tetragonal SrAgAl3Ga3 in #99 was studied in r²SCAN+SOC, where its formation energy equals -0.26 eV atom⁻¹.
tetragonal TaIrCoAl in #99 was studied in HSE06, where its near-Fermi-level density of states (DOS, window half-width ≈ 0.4 eV) equals 0.430 states/eV per atom.
Bi on the Ge site in thortveitite-type scandium digermanate (1 of 6 replaced) was studied in r2SCAN, where its substitution energy equals 4.33 eV.
Within PET-OMAD-S+D3(BJ) (machine-learned potential), a 2D form of monoclinic ordered GaTe0.375Se0.625 in #8 (1L) is found to have a formation energy of -0.30 eV atom⁻¹.
A neutral N vacancy defect (next to 3 Ca and 3 Nb) in rhombohedral Ca4HfNb3N8 in #166 (32-atom cell, chemical potentials of the pure elements) was studied in PBEsol, where its E_form equals 3.18 eV.
cubic Ir7Zn in #225 was studied in SCAN+rVV10 (remark: doubtful), where its near-Fermi-level density of states (DOS, window half-width ≈ 0.4 eV) equals 0.764 states/eV per atom.
A neutral Y self-interstitial in tetragonal BaYB12 in #123 (28-atom cell, chemical potentials of the pure elements) was studied in optPBE-vdW, where its E_form equals 5.38 eV.
Eu on the Gd site (site 2 of 3) in B-type gadolinium(III) oxide (1 of 12 replaced) was studied in PBEsol, where its cell spin magnetic moment equals 83 Bohr magnetons and its largest single-site spin moment (m_max) equals 6.851 Bohr magnetons.
Within r2SCAN, a neutral Pt vacancy defect in tetragonal Mo6PtAl in #115 (calculated in a cell of 32 atoms) is found to have a near-Fermi-level density of states (DOS, window half-width ≈ 0.4 eV) of 0.700 states/eV per atom.
Within HSE06, a neutral Ni vacancy (site 2 of 2) in HfTaNi6 in P-6m2 (24-atom cell) is found to have a near-Fermi-level density of states (DOS, window half-width ≈ 0.4 eV) of 0.304 states/eV per atom.
TaMnCoGa in F-43m was studied in PBEsol, where its Poisson's ratio (Hill) equals 0.285, its longitudinal wave speed cL in a polycrystal equals 5.727 km s⁻¹, its transverse sound velocity vt of the polycrystalline aggregate equals 3.140 km s⁻¹ and its Debye temperature from elastic constants equals 447.3 K.
Neutral antisite vanadium on the Se sublattice in a sheet of vanadium(IV) selenide (VSe2) (calculated in a cell of 36 atoms) was studied in optPBE-vdW (remark: doubtful: the moment doesn't fit the electron count, so bands are partly filled on this k-mesh), where its calculated HOMO-LUMO gap equals 0.000 eV.
rhombohedral Fr3Cu3As2 in #166 was studied in r²SCAN+D3(BJ), where its calculated maximum gap around the Fermi energy equals 1.458 eV and its calculated HOMO-LUMO gap equals 1.458 eV.
rhombohedral Sr2P in #166 was studied in PET-MAD-S 1.6 (machine-learned potential), where its mean atomic volume equals 41.7 A^3/atom.
Zr on the Sc site in trigonal ScNi2P2 in #164 (1 of 6 replaced) was studied in r2SCAN, where its near-Fermi-level density of states (DOS, window half-width ≈ 0.4 eV) equals 0.678 states/eV per atom.
A neutral Al vacancy defect (site 4 of 4) in rhombohedral InGa2Al4N7 in #160 (calculated in a cell of 42 atoms) was studied in r2SCAN, where its average outward displacement of the defect's nearest neighbors equals 0.239 Å and its maximum host-atom displacement Δr_max equals 0.333 Å.